{"compound": "CoTa₃HfZr", "space_group": "I4/mmm", "method": "PBEsol", "density of states N(E) averaged over approximately E_F ± 0.4 eV [states/eV per atom]": 1.103, "excess enthalpy over a mechanical mixture of P4/mmm ZrHf₄Co and P4/mmm ZrTa₄Co [meV/atom]": 8.607}
{"compound": "La₆As₂SbBi₃", "space_group": "C2/m", "method": "r²SCAN", "density of states N(E) averaged over approximately E_F ± 0.4 eV [states/eV per atom]": 0.138}
{"compound": "Ti₄Zr₃N₇", "space_group": "R3̄m", "method": "r²SCAN", "density of states N(E) averaged over approximately E_F ± 0.4 eV [states/eV per atom]": 0.374}
{"compound": "Mn5Si3-type Zr5Si3", "space_group": "P63/mcm", "system": "Co substituting for Si, 1 in 12", "method": "PBEsol", "density of states N(E) averaged over approximately E_F ± 0.4 eV [states/eV per atom]": 0.665}
{"compound": "Pd₂Ge", "space_group": "P31m", "system": "Sn at the Pd position (11-fold site), 1 in 18", "method": "AM05", "density of states N(E) averaged over approximately E_F ± 0.4 eV [states/eV per atom]": 0.251}
{"compound": "damiaoite (In₂Pt)", "system": "Cr at the Pt position, 1 in 8", "method": "r2SCAN+rVV10", "density of states N(E) averaged over approximately E_F ± 0.4 eV [states/eV per atom]": 0.400, "spin polarisation in the vicinity of the Fermi level [%]": -3.56, "total spin moment m_s of the cell [μ_B]": 3.964, "maximum site-projected spin moment [μ_B]": 3.824}
{"compound": "Y5Ni2Te", "space_group": "Fmmm", "system": "I substituting for Te, 1 in 4", "method": "r²SCAN", "density of states N(E) averaged over approximately E_F ± 0.4 eV [states/eV per atom]": 0.885}
{"compound": "auricupride (Cu₃Au)", "system": "Pt at the Au position, 1 in 8", "method": "PBEsol", "density of states N(E) averaged over approximately E_F ± 0.4 eV [states/eV per atom]": 0.279}
{"compound": "HgGeTe", "space_group": "P3m1", "system": "Ga substituting for Hg, 11.1% Ga", "method": "rVV10", "density of states N(E) averaged over approximately E_F ± 0.4 eV [states/eV per atom]": 0.225}
{"compound": "Mo₅B₂P", "space_group": "I4/mcm", "system": "Ta at the Mo position (site 3 of 3), 10% Ta", "method": "PBEsol", "density of states N(E) averaged over approximately E_F ± 0.4 eV [states/eV per atom]": 0.617}
{"compound": "V₂Ta₄Si₅", "space_group": "C2/c", "system": "As at the Si position (next to 3 Si, 5 Ta and 2 V), 1 in 20", "method": "r²SCAN", "density of states N(E) averaged over approximately E_F ± 0.4 eV [states/eV per atom]": 0.526}
{"compound": "TaRu5Al4", "space_group": "P4/mmm", "method": "N12", "density of states N(E) averaged over approximately E_F ± 0.4 eV [states/eV per atom]": 0.576}
{"compound": "BaFe4Sb12", "space_group": "Im-3", "system": "Os substituting for Fe, 1 in 8", "method": "HSEsol", "density of states N(E) averaged over approximately E_F ± 0.4 eV [states/eV per atom]": 0.225, "spin polarisation in the vicinity of the Fermi level [%]": -38.00, "total spin moment m_s of the cell [μ_B]": 4.165, "maximum site-projected spin moment [μ_B]": 1.544}
{"compound": "AgPt₇", "space_group": "Fm3̄m", "system": "neutral missing Pt atom (next to 2 Ag and 10 Pt), 32-atom cell", "method": "revTPSS", "density of states N(E) averaged over approximately E_F ± 0.4 eV [states/eV per atom]": 1.204}
{"compound": "Sn₅C₃Ge₂", "space_group": "P3m1", "system": "neutral missing Sn atom (site 5 of 5), 30-atom cell", "method": "optB88-vdW", "density of states N(E) averaged over approximately E_F ± 0.4 eV [states/eV per atom]": 0.188}
{"compound": "Ga₄CuNi", "space_group": "Fmmm", "method": "MS2", "density of states N(E) averaged over approximately E_F ± 0.4 eV [states/eV per atom]": 0.423}